{"compound": "RuCu2Al", "space_group": "P-3m1", "system": "on the lattice of AgCu2Al", "method": "WC", "remark": "doubtful", "average Fermi velocity [10⁵ m/s]": 2.921}
{"compound": "B2 IrAl", "system": "under 6 GPa", "method": "PBEsol", "average Fermi velocity [10⁵ m/s]": 4.083, "ħω_p (directional average) [eV]": 4.363, "direction-averaged ρλ [10⁻¹⁶ Ω m²]": 23.47}
{"compound": "InBNAs", "space_group": "#160", "method": "r2SCAN", "average Fermi velocity [10⁵ m/s]": 10.10}
{"compound": "gallium", "space_group": "#64", "method": "r2SCAN", "remark": "doubtful", "average Fermi velocity [10⁵ m/s]": 8.264}
{"compound": "hafnium trialuminide", "space_group": "#221", "system": "at the lattice parameters of HfIr3", "method": "LAK", "remark": "doubtful", "average Fermi velocity [10⁵ m/s]": 8.261}
{"compound": "Ni3Si", "space_group": "Pm-3m", "system": "+0.8% uniaxial strain along [111]", "method": "PBEsol", "average Fermi velocity [10⁵ m/s]": 1.659, "ħω_p (directional average) [eV]": 1.829, "unscreened plasma energy in the basal plane [eV]": 1.836, "c-axis Drude plasma frequency [eV]": 1.816, "direction-averaged ρλ [10⁻¹⁶ Ω m²]": 24.58, "resistivity–mean free path product in the basal plane [10⁻¹⁶ Ω m²]": 24.35}
{"compound": "CaCuSe2", "space_group": "#123", "method": "r2SCAN", "average Fermi velocity [10⁵ m/s]": 7.493}
{"compound": "CuAl2", "space_group": "P-3m1", "system": "on the lattice of NiAl2", "method": "PBE", "remark": "doubtful", "average Fermi velocity [10⁵ m/s]": 9.360}
{"compound": "CuSn3", "space_group": "#123", "method": "PBEsol", "remark": "doubtful", "average Fermi velocity [10⁵ m/s]": 10.87}
{"compound": "cubic rhenium trioxide", "space_group": "#221", "system": "under uniaxial strain of -2.25% in the [110] direction", "method": "PBE", "average Fermi velocity [10⁵ m/s]": 8.735}
{"compound": "CsAu2", "space_group": "#191", "method": "r2SCAN", "remark": "doubtful", "average Fermi velocity [10⁵ m/s]": 9.848}
{"compound": "B2 PdCu", "system": "under 20 GPa", "method": "PBE", "average Fermi velocity [10⁵ m/s]": 3.889, "ħω_p (directional average) [eV]": 6.190, "direction-averaged ρλ [10⁻¹⁶ Ω m²]": 8.335}
{"compound": "hexagonal close-packed rhenium", "system": "-1.5% equibiaxial strain in (10-10)", "method": "PBE", "remark": "doubtful", "average Fermi velocity [10⁵ m/s]": 4.815}
{"compound": "L11 PtCu", "space_group": "#166", "system": "+3% biaxial strain parallel to (0001), zero out-of-plane strain", "method": "r2SCAN", "average Fermi velocity [10⁵ m/s]": 7.103, "ħω_p (directional average) [eV]": 6.663, "unscreened plasma energy in the basal plane [eV]": 7.484, "c-axis Drude plasma frequency [eV]": 4.603, "direction-averaged ρλ [10⁻¹⁶ Ω m²]": 8.857, "resistivity–mean free path product in the basal plane [10⁻¹⁶ Ω m²]": 7.017}
{"compound": "1T-niobium ditelluride", "space_group": "#164", "method": "PBEsol", "remark": "doubtful", "average Fermi velocity [10⁵ m/s]": 4.578}
{"compound": "hcp hafnium", "method": "LDA", "remark": "doubtful", "average Fermi velocity [10⁵ m/s]": 3.411}
{"compound": "TiAl", "space_group": "I41/amd", "method": "PBEsol", "average Fermi velocity [10⁵ m/s]": 2.921, "Hill shear modulus [GPa]": 55.19, "VRH Young's modulus [GPa]": 143.2, "C11 [GPa]": 163.0, "C12 [GPa]": 146.4, "C13 [GPa]": 52.74, "experimental value": "TiAl (P4/mmm): Young's modulus = 176 GPa (polycrystal, 298 K, stoichiometric binary); TiAl (γ, P4/mmm): shear modulus = 70.1 GPa"}
{"compound": "rock-salt LaSb", "space_group": "Fm-3m", "method": "LDA", "average Fermi velocity [10⁵ m/s]": 5.130}
{"compound": "D022 vanadium trialuminide", "system": "under 6 GPa", "method": "PBEsol", "average Fermi velocity [10⁵ m/s]": 2.209}
{"compound": "Ru3Mo", "space_group": "#123", "system": "at the lattice parameters of W3Mo", "method": "PBEsol", "remark": "doubtful", "average Fermi velocity [10⁵ m/s]": 2.616}
{"compound": "hcp La", "space_group": "P63/mmc", "method": "r²SCAN+SOC", "remark": "doubtful", "average Fermi velocity [10⁵ m/s]": 3.107}
{"compound": "TaMoW2", "space_group": "#123", "method": "PBEsol", "remark": "doubtful", "average Fermi velocity [10⁵ m/s]": 7.887}
{"compound": "Ag2Cd", "space_group": "#166", "method": "PBEsol", "remark": "doubtful", "average Fermi velocity [10⁵ m/s]": 11.70}
{"compound": "TaTiMo", "space_group": "#156", "system": "at the lattice parameters of TaWMo", "method": "r2SCAN", "remark": "doubtful", "average Fermi velocity [10⁵ m/s]": 3.437}
{"compound": "WRe", "space_group": "#221", "method": "PW91", "remark": "doubtful", "average Fermi velocity [10⁵ m/s]": 6.014}
{"compound": "alpha-Ta2C", "space_group": "P-3m1", "system": "-1.2% biaxial strain in the (0001) plane", "method": "RPBE", "remark": "doubtful", "average Fermi velocity [10⁵ m/s]": 4.238}
{"compound": "TaGe", "space_group": "#194", "method": "PBEsol", "remark": "doubtful", "average Fermi velocity [10⁵ m/s]": 3.752}
{"compound": "Ir3Si", "space_group": "#221", "system": "at the lattice parameters of Ni3Si", "method": "PBEsol", "remark": "doubtful", "average Fermi velocity [10⁵ m/s]": 4.139}
{"compound": "NaSn", "space_group": "#123", "method": "LDA", "average Fermi velocity [10⁵ m/s]": 10.04}
{"compound": "Cu3Au-type Au3Pd", "method": "PBEsol", "average Fermi velocity [10⁵ m/s]": 9.146, "ħω_p (directional average) [eV]": 7.268, "direction-averaged ρλ [10⁻¹⁶ Ω m²]": 9.455}
{"compound": "cobalt(II) telluride", "space_group": "#194", "method": "WC+SOC", "average Fermi velocity [10⁵ m/s]": 3.675}
{"compound": "dicobalt phosphide", "space_group": "#225", "system": "at the lattice parameters of Ir2P", "method": "PBE", "average Fermi velocity [10⁵ m/s]": 3.307, "maximum local spin moment [μ_B]": 0.000}